First-principles data

Ca2Sc3O6 [C2/m] by DFT-PBEsol → Debye temperature from elastic wave velocities 680.7 K
tetragonal Ca7Sb3O2 [I4/mmm, no. 139] by MACE-MPA-0 (machine-learned potential) → min. optical phonon freq. at Γ (imag. as negative) 52.59 cm^-1